Computed values

* bare (111) face of copper, reaction Hf(NMe2)4 → Hf(NMe2)3* + NMe2* (Hf(NMe2)4 = tetrakis(dimethylamido)hafnium) at a full inhibitor layer of isopropanol (bound by iPrOH → C3H7O* + ½ H2; 3.4 per nm²), 1.48 nm² cell: rev-vdW-DF2//r2SCAN+rVV10 (remark: not checked against measurements; from a constrained structure, not a true saddle; the inhibitors move aside, over an unknown barrier) TS energy relative to separated reactants 1.81 eV, activation barrier from the adsorbed state 2.28 eV
* a-HfO2 (6.7 OH/nm²), reaction C3H4F3S* → C3H3F3 + S* + H* at a full inhibitor layer of CF3C2H4SH (bound by CF3C2H4SH + OH* → C3H4SF3* + H2O; 3.3 per nm²), 1.19 nm² cell: transition-state theory on optB88-vdW//r2SCAN+rVV10 (remark: r2SCAN+rVV10 missed its lab check on layers' densities and losses; one patch of a glass that a learned potential made; the loss may only thin the layer; with estimated vibrations) log10 of the net rate per site in s⁻¹ at 150 °C, for this reaction in the absence of competing ones -8.2, log10 of the net rate per site in s⁻¹ at 250 °C, for this reaction in the absence of competing ones -4.2, log10 of the net rate per site in s⁻¹ at 350 °C, for this reaction in the absence of competing ones -1.5, log10 of the net rate per site in s⁻¹ at 450 °C, for this reaction in the absence of competing ones 0.5